Calculated properties

B occupying an interstitial site at the coincidence-site-lattice (CSL) interface of tetragonal MoSi2(110) and WC-structured TaN(0001) with Ta termination, 0.71 nm² of interface per solute atom, surface cell ratio 4:9, relative rotation 0.1°, residual TaN strain 2.8% / 2.5% | r²SCAN (remark: not checked against measurements; an idealized interface, with no sites tried inside the TaN; the host has moments that may be an artifact; the conductor would break within itself first) | E_seg^FS, interstitial solute from bulk MoSi2 to the TaN fracture surface (negative = bound) -2.49 eV